| Compound | Symmetry | Case | Functional | Remark | Result |
|---|---|---|---|---|---|
| In3GaAs4 | P-43m | neutral indium-on-arsenic antisite defect (InAs), calculated in a cell of 32 atoms | PBE | doubtful | total spin magnetic moment of the cell 0.190 μB; largest atomic spin magnetic moment 0.013 μB |
| YAlF6 | P4/mmm | - | r²SCAN | doubtful: the cell and its end members may not have kept one structure | energy of mixing ΔE_mix (reference states: YF3 and AlF3, both in space group Pm-3m) 78.98 meV atom⁻¹ |